DFT results

With r2SCAN, we obtain for monoclinic Ca8Zn7SnO16 in Cm, #8 an electronic permittivity by r2SCAN of 4.44.
Calculations on cubic Ag3Sn2Si3P6 in I-43m, #217 with r2SCAN yield an electronic permittivity by r2SCAN of 21.48.
Calculations on Ga2SbP in P-4m2 with r2SCAN yield an electronic permittivity by r2SCAN of 12.59.
With r2SCAN, we obtain for tetragonal NaAlSe2 in I4/mcm, #140 an electronic permittivity by r2SCAN of 5.07.